When the cleavage of the Si–C bond in Si(OH)3-CH2SiH3 (model cluster for SiC or SiCO) by aqueous F⁻ (with 3 extra explicit water molecules and 1 M etchant, via an associative route) is calculated with PBE0-D3(BJ)/SMD//B3LYP-D4 (remark: this method missed its lab check), the activation free energy at 25 °C (largest rise from the reactants or any earlier minimum) is 135.0 kJ/mol and the log10 of the reaction rate per bond in 1/s from the Eyring equation at 25 °C with 1 M etchant is -10.9.
We ran PBE0-D3(BJ)/SMD//B3LYP-D4 on the aqueous cleavage of the In-O bond of In(OH)2(H2O)-OZn(OH)(H2O)2 (a cluster model of an oxide of In, Ga, Zn or Sn, such as IGZO or ITO) by F⁻ (3 additional explicit water molecules, 1 M etchant, alternative to the lowest pathway found, incoming group binds to the metal first) (remark: this method missed its lab check; rough, as a constrained structure stands in for a saddle; the metal has fewer neighbors than in many solids, so may react far more easily than its film; the metal may hold too few waters; ωB97M-V's barriers on metals are below measured ones; forms with a further bridge, which can be much lower, were left out) and found that its activation free energy at 25 °C (largest rise from the reactants or any earlier minimum) is 35.9 kJ/mol.
We ran ωB97M-V/SMD//B3LYP-D4 on the reaction of the F⁻ anion with the silicon nitride model compound Si(NH2)2F-NHSiH3 to break the Si–N bond under aqueous conditions (1 further explicit water, etchant at 1 mol/L, associative path) (remark: this method missed its lab check; with so few waters the separated reactants lie too high, so the etchant seems too reactive; ωB97M-V's Si-N barriers are far below those from measured etch rates) and found that its activation free energy at 25 °C (largest rise from the reactants or any earlier minimum) is 85.9 kJ/mol, its log10 of the reaction rate per bond in 1/s from the Eyring equation at 25 °C with 1 M etchant is -2.3 and its base-10 logarithm of the second-order rate constant per bond in L/(mol·s) from the Eyring equation at 25 °C and infinite dilution is 2.3.
When the aqueous cleavage of the Si-O bond of Si(OH)3-OSi(OH)3 (a cluster model of SiO2) by acetic acid (3 further explicit waters, etchant at 1 mol/L, associative path) is calculated with PBE0-D3(BJ)/SMD//B3LYP-D4 (remark: this method missed its lab check), the activation free energy at 25 °C (largest rise from the reactants or any earlier minimum) is 73.2 kJ/mol and the log10 of the reaction rate per bond in 1/s from the Eyring equation at 25 °C with 1 M etchant is 0.0.